First-principles data

Q: What does r2SCAN+rVV10 give for a (10-1)-oriented surface of C3H6N7NaO2 [No. 15] (terminated by half a layer of Na, with N beneath)?
A: The position of filled surface states above the valence band edge is 0.14 eV and the azimuthally averaged tensile surface stress is 0.5 N/m.

Q: What does r2SCAN with HSE06 band edges give for V_O in lanthanum titanium oxide (La2TiO5) [No. 62] (site 4c at 0.26 0.25 0.38) (remark: further charges may be stable)?
A: The number of unpaired electrons (q = +2) is 0.00, the number of unpaired electrons (q = +1) is 1 and the number of unpaired electrons (q = 0) is 0.00.

Task: estimate the r2SCAN+rVV10 result for a (100)-oriented surface of orthorhombic GeS2 (terminated by half a layer of Ge, with S beneath).
Answer: outward displacement of the outermost Ge atoms relative to the slab centre -1.07 Å

Q: What does r2SCAN with HSE06 band edges give for Br on S's site in RuSbS [P21/c] (in the growth that favours it most)?
A: The formation energy (E_F = E_g/2) is 1.69 eV.

Q: What does DFT-r2SCAN give for the (010) surface of Sr3BiAlO6 [P21/c] (ending in O over SrBi)?
A: The azimuthally averaged tensile surface stress is 0.8 N/m.

Q: What does DFT-r2SCAN give for a random solid solution of TaxSc1−xB2 (x = 0.25) [No. 191]?
A: The ΔH_f is -0.94 eV atom⁻¹.

Task: estimate the DFT-r2SCAN result for a (113)-oriented surface of Co-Pt compound Co8Pt3 [No. 12] (Co8Pt3-terminated, with Co8Pt3 beneath).
Answer: outward displacement of the outermost Pt atoms relative to the slab centre 0.06 Å and outward displacement of the outermost Co atoms relative to the slab centre -0.09 Å

Task: estimate the r2SCAN with HSE06 band edges result for O vacancy in Li6Ho(BO3)3 [P21/c] (site 4e at 0.41 0.55 0.32) (remark: 4f levels left out).
Answer: charge-state transition level (2-/-) referenced to the VBM 6.57 eV and charge-state transition level (2-/-) under the CBM 0.02 eV

Q: What does DFT-r2SCAN give for the (110) surface of Ni2AlO4 [Fd-3m] (ending in half a plane of NiO2 over NiAlO2)?
A: The on-site magnetic moment μ of the outermost Ni atoms is 1.34 Bohr magnetons.

Q: What does DFT-r2SCAN give for the (100) surface of Si [Ia-3] (ending in Si over Si)?
A: The γ_surf is 1.34 J/m².
When Si (diamond, Fd-3m) is measured, the surface energy is 1.36 J/m² (single crystal, (100) face).

Q: What does DFT-r2SCAN give for V_Sr^{0} in strontium lanthanum tungsten oxide (SrLa2WO7) [No. 14] (Sr-rich)?
A: The formation energy before relaxation is 10.13 eV and the change in net magnetisation is 2 Bohr magnetons.

Task: estimate the r2SCAN with HSE06 band edges result for Si_B in Na3BP2 [No. 14].
Answer: emission FWHM at 300 K for hole capture in charge state -1 0.46 eV